* SrZnGa (Imm2), (100) surface, 4.6 Å film: hybrid DFT (HSE06) DOS near E_F (about ±0.2 eV) 0.547 states/eV per atom
* tetragonal Nb5Ru3 (#123): DFT (r2SCAN) DOS near E_F (about ±0.2 eV) 1.075 states/eV per atom
* orthorhombic V4NiGa (#65), (010) surface, film thickness 18.6 Å: HSE12 DOS near E_F (about ±0.2 eV) 0.526 states/eV per atom
* monoclinic V7W2Mo2 (#12), (001) surface, film thickness 11.4 Å: optPBE-vdW DOS near E_F (about ±0.2 eV) 0.981 states/eV per atom
* monoclinic Fe2Ir5Ni2 (#12): DFT (LDA) (remark: not the ground state) DOS near E_F (about ±0.2 eV) 1.397 states/eV per atom, spin polarization ratio near the Fermi energy 7.87 %, maximum spin magnetic moment on a single atom 2.292 Bohr magnetons
* monoclinic La3Rh2In3 (#12), (010) surface, film thickness 4.8 Å: DFT (PBEsol) DOS near E_F (about ±0.2 eV) 0.960 states/eV per atom
* orthorhombic ditantalum silicide (#62), (100) surface, film thickness 16.8 Å: DFT (LDA) DOS near E_F (about ±0.2 eV) 0.575 states/eV per atom
* tetragonal AuAl (#140), (101) surface, film thickness 10.5 Å: hybrid DFT (HSE06) DOS near E_F (about ±0.2 eV) 0.278 states/eV per atom